Computed values

At the r2SCAN level, hexagonal Tc₂Tm (P6₃/mmc) shows a bulk modulus of 185 GPa.
At the r2SCAN+rVV10 level, InSb2Se (Pm) shows a bulk modulus of 39 GPa.
At the r2SCAN+rVV10 level, monoclinic NiN₂Se₂ (C2/m) shows a bulk modulus of 22 GPa.
At the r2SCAN level, orthorhombic Cu₃PdY₄ (Pmm2) shows a bulk modulus of 75 GPa.
At the r2SCAN level, hexagonal Au₃Rh₂Zr₃ (P6̄2m) shows a bulk modulus of 156 GPa.
At the r2SCAN+rVV10 level, monoclinic AuKBr₄ (P2₁/c) shows a bulk modulus of 16 GPa.
According to r2SCAN+rVV10, orthorhombic La₃SbTe₂ (Immm) has a bulk modulus of 59 GPa.
According to r2SCAN+rVV10, Ca2ZnBiSb (Cmc21) has a bulk modulus of 41 GPa.